We ran GGA-PBEsol on Rh3Mg2In [P-3m1] and found that its B0 is 147 GPa.
We ran GGA-PBEsol on Mn2FeIn [F-43m] (remark: not the ground state) and found that its B0 is 159 GPa.
When Sr3FeNb2O9 [P-3m1] is calculated with GGA-PBEsol, the B0 is 164 GPa.
We ran SevenNet-0 (machine-learned potential) on Ba3CoN2O [P4/mmm] and found that its B0 is 48 GPa.
When Zr2PdP3 [P-4m2] is calculated with PET-MAD-S 1.6 (machine-learned potential), the B0 is 125 GPa.
When Zr4CdGa [I422] is calculated with MACE-MPA-0 (machine-learned potential), the B0 is 89 GPa.
We ran GGA-PBEsol on LaScNi2Sn2 [P-3m1] and found that its B0 is 96 GPa.
When ordered W0.5Mo0.5Te0.5SSe0.5 [Pm] is calculated with rVV10 (remark: doubtful: it relaxed to a cell whose proportions differ from the given one's by over 8%), the B0 is 48 GPa.
When SrLuPt2Ga2 [P-3m1] is calculated with MACE-MPA-0 (machine-learned potential), the B0 is 75 GPa.
We ran rSCAN on CsLiSe [P4/nmm] and found that its B0 is 20 GPa.
We ran r²SCAN on La2MnO2 [I4/mmm] (remark: not the ground state; doubtful: it relaxed to a cell whose proportions differ from the given one's by over 8%) and found that its B0 is 44 GPa.
We ran r²SCAN on ordered Fe2Pt2Al0.5Ga0.5 [P2/m] and found that its B0 is 187 GPa.
When BaMgAl [I4/mmm] is calculated with HSE06, the B0 is 25 GPa.
We ran GGA-PBEsol on LaPd2GeSi [I4mm] and found that its B0 is 125 GPa.
When LaRu2Cu2C [P4/mmm] is calculated with PET-OMAD-S (machine-learned potential), the B0 is 165 GPa.
We ran PET-OMat-S (machine-learned potential) on B7AlN4P4 [P3m1] and found that its B0 is 196 GPa.